First-principles data

the gas-phase reaction Ru(chd)(CO)2 + C6H5OH → RuH(OC6H5)(chd)(CO)2, second reactant: a molecular model of a phenolic hydroxyl; surface modeled: an oxidised carbon mask, or a resist; chd: 1,3-cyclohexadiene | r2SCAN-D4//ωB97X-D3(BJ) (remark: not checked against measurements) | activation enthalpy ΔH‡ at 298 K for the singlet pathway from isolated reactants: 66.3 kJ/mol
transition state for MoOCl4 + SiH(OSiH3)3 → MoH(O)Cl3 + SiCl(OSiH3)3 in the gas phase, singlet path; second reactant: a molecular model of a hydride; surface modeled: silica | ωB97X-D3(BJ) | r(Mo–Cl) for the bond being broken: 2.58 angstrom | Mo-Cl Mayer bond order (breaking bond): 0.56 | r(Si–H) for the bond being broken: 1.64 angstrom | Si-H Mayer bond order (breaking bond): 0.37 | Mo···H separation in the nascent bond: 1.77 angstrom | Mo–H Mayer bond order (forming bond): 0.49
wurtzite BeO [P63mc], interstitial Co | r2SCAN with HSE06 band edges (remark: a lower state may be missing; the guest may have taken a host atom's site; less sure for a partly filled d or f shell; the host's gap may be too narrow) | double donor level (+2/+1) above E_v: 3.41 eV | double donor level (+2/+1) below E_c: 6.15 eV
Cu [Fm-3m], Sb on Cu's site at the top of the slip by 1/6[11-2] on (111) | RPBE on r2SCAN geometries (remark: not checked against measurements) | E_seg at the site nearest the fault plane, negative for binding: -0.143 eV
elementary step CHCHCHCCH* → CHCHCCH* + CH* over the Si termination of hexagonal MoSi2(10-11) | optB88-vdW//rev-vdW-DF2 (remark: the same calculation in rev-vdW-DF2 missed its lab check) | barrier height from the adsorbed reactant to the transition state: 1.34 eV
amorphous SiO2 film surface with an areal OH density of 4.1/nm², reaction O-H* + MoO2Cl2 → O-MoO2Cl* + HCl at a full inhibitor layer of dichlorodimethylsilane (bound by SiMe2Cl2 + H* → SiC2H6Cl* + HCl; 2.8 per nm²), less one molecule per cell,, 1.45 nm² supercell, gas pressure 10 Pa | transition-state theory on HSE06-D3(BJ)//r2SCAN+rVV10 (remark: not checked against measurements; one patch of a glass that a learned potential made; the slab has a lower form; with estimated vibrations) | log10(net TOF / s⁻¹) at 250 °C, without competing reactions: -1.7 | log10(net TOF / s⁻¹) at 400 °C, without competing reactions: -1.5 | log10(net TOF / s⁻¹) at 550 °C, without competing reactions: -1.3
single Pd atom on suspended pristine single-layer h-BN, 2% biaxial tension applied, at its landing site | r2SCAN+rVV10 | Bader charge of Pd: 0.07 e | m_Hirshfeld(Pd): 0.00 Bohr magnetons | net magnetic moment (spin): 0 Bohr magnetons | minimum Pd–N distance: 2.10 angstrom
Ge_Si defect in the topmost plane of the Si-terminated (111) surface of CoSi2 | rev-vdW-DF2 | vertical position of Ge above the clean surface's outermost atoms: 0.23 angstrom | deviation of the germanium atom from the regular lattice position: 0.23 angstrom | distance from the germanium atom to its nearest cobalt neighbor: 2.38 angstrom | distance from the germanium atom to its nearest silicon neighbor: 2.76 angstrom | Bader charge on Ge: 0.20 e | maximum host-atom displacement: 0.02 angstrom